Simulation summary

r2SCAN meta-GGA run on Ca2ZnAl3(010) (space group Cm), top layer Ca2ZnAl3, then Ca2ZnAl3 finished: mean tensile surface stress (τ11 + τ22)/2 = 0.9 N/m
r2SCAN meta-GGA run on monoclinic ZrO2 (space group P21/c), N-H pair (N_O–H_i) (remark: N_O–H_i(+5) may not be converged) finished: binding energy Eb (isolated defects minus complex) for (N_O–H_i)[+5] from N_O[+4] + H_i[+1] = -0.45 eV
r2SCAN+rVV10 with HSE06 band edges run on Mg2In2Se5 (space group P-3m1), Pr substitutional on In, growth conditions most conducive to defect formation finished: defect formation energy E^f for a mid-gap Fermi level = 1.74 eV
r2SCAN meta-GGA run on YNiGa(101) (space group Pnma), top layer Y, then YNi finished: surface energy γ = 1.15 J/m²
HSE06 hybrid DFT run on Ba7Zr(BO3)6(10-11) (space group R-3), top layer Ba, then 2 O, from the bulk band edges finished: ionization energy = 4.94 eV
r2SCAN with HSE06 band edges run on AgSnO(AsO4) (space group C2/c), Al on Sn's site (remark: further charges may be stable) finished: trap level Et − Ev (0/−1) = 1.27 eV, trap depth Ec − Et (0/−1) = 1.03 eV
r2SCAN meta-GGA run on CaNi2Si(10-11) (space group P63/mmc), top layer a half-occupied layer of Si, then Ni finished: surface energy γ = 1.68 J/m²
r2SCAN+rVV10 with HSE06 band edges run on GeSiS3 (space group P21/c), Si self-interstitial, growth conditions most conducive to defect formation finished: ΔEf(q = -2) with the Fermi energy at the VBM = 7.54 eV